First-principles data

Compound  Functional  Energy change from the start [eV]
Si: silicon with 1 O and 2 H added, and 1 Si removed, structure 70c3cf  r²SCAN  -1.12
HfO2: polar orthorhombic HfO2 with 1 N, 1 Zr and 3 H added, and 1 Hf and 1 O removed, in charge state +2, structure d9c006  Ours   (PBEsol)  -0.05